- Sc2Ti2N3 (C2/m): r²SCAN enthalpy of formation -1.83 eV per atom
- Ta2HgC (P6_3/mmc): r²SCAN compression modulus 197 GPa
- Ti4B2S3 (P-6m2): r²SCAN enthalpy of formation -1.44 eV per atom
- Mg2Ga2(CN2)5 (P-1): r²SCANh static dielectric constant κ 10.9
- Cu4SiAsSe4 (I-4): r²SCAN intermediate principal plasma energy normalized to the largest 1, solar-weighted absorptance of a planar surface 61 %, visible light transmission (VLT) at 200 nm film thickness 3 %, −Re(ε)/Im(ε) at a wavelength of 555 nm 0.00, spectral reflectance at 555 nm 14 %, reflectivity difference ΔR between polarisations at λ = 555 nm 4 points
- Nd7Mo7O30 (R-3): r²SCAN+U shear modulus of elasticity 61 GPa, Young's modulus E 159 GPa
- SiC (Pbca), carriers: both: HSE06 with spin-orbit coupling where it matters, over all directions effective mass of electrons 0.41 m₀; vs experimental value: SiC (alpha, wurtzite, P63mc): electron mass = 0.6 m_e (300 K)
- Lu2W3O12 (Pm): r²SCAN compression modulus 18 GPa